1. potassium silver oxide KAgO₂ in C2/c: DD-r2SCANH calculated Eg 4.0 eV
2. Hg1 Pb3 Se1 Te3 in Amm2: DFT (PBEsol) (remark: without LO-TO splitting) ω_max(Γ) 142 cm^-1
3. Hg1 Na1 O4 Sb1 in I4̄: hybrid DFT (HSE06) (remark: doubtful: it relaxed to a cell whose proportions differ from the given one's by over 8%) calculated Eg 2.8 eV
4. intermetallic Sc₂PdAg in Fm3̄m: DFT (r2SCAN) (remark: without LO-TO splitting) ω_max(Γ) 230 cm^-1
5. strontium iridium hydride Sr₂IrH₅ in I4mm, +2.4% [001] uniaxial strain: evGW@r2SCAN calculated direct band gap 1.928 eV
6. intermetallic Ta₂RuAl in Immm, with the lattice vectors of Mo₂RuAl: WC mean density of states in a window of roughly ±0.2 eV centred on EF 0.631 states/eV per atom, mean Fermi velocity ⟨vF⟩ 4.150 10⁵ m/s
7. rubidium platinum selenide Rb₂PtSe₂ in Immm: SOGGA V/N 28 Å3/atom
8. WS2O in P6/mmm: hybrid DFT (HSE06) (remark: doubtful: the cell and its end members may not have kept one structure) mixing energy relative to WO₃ and WS₃ in the P6/mmm structure 3.758 meV/atom
9. intermetallic Sr₂Zn₂Al in Immm: DFT (PBEsol) longitudinal sound speed in the polycrystalline material 3.915 km/s, polycrystalline shear wave velocity 2.278 km/s, Debye temperature (elastic) 255.8 K
10. intermetallic SrZn₅ in P6/mmm: PET-OMAD-S (machine-learned potential) min. optical phonon freq. at Γ (imag. as negative) 62.11 cm^-1
11. Mg4CdZnS6 in P2/m: DFT (r2SCAN) electron band mass 0.33 m₀
12. aluminum scandium oxide AlScO₃ in P2₁/m: DFT (PBEsol) min. optical phonon freq. at Γ (imag. as negative) 181.0 cm^-1, mean electronic dielectric constant ε∞ 4.086, mean κ_lat (T = 300 K) 7.727 W/m-K, average κL at room temperature (isotopically pure) 7.729 W/m-K, long-wavelength refractive index n∞ averaged over polarisation directions 2.021